Simulation summary

Crystal; System; Method; Remark; Transition level above valence band of amorphous La2O3 (-1/-2) [eV]
oxygen vacancy near the a-La2O3/a-SiO2 interface; 2-coordinated site (all Si) in amorphous SiO2, 3.3 Å away from interface 1; r²SCAN; "one site in one model; a metastable level in HSE06; not converged with the cell's size; the same calculation in HSE06 missed its lab check"; 2.79